Calculated properties

Li3CeSb2 in P-3m1, +1.2% shear strain between [11-20] and [1-100]; HSE06; maximum atom-resolved spin moment 0.988 μB
KRhF6 (potassium rhodium fluoride) in R-3, rhombohedral, under biaxial strain of +2% in the (10-10) plane; TM; maximum atom-resolved spin moment 1.179 μB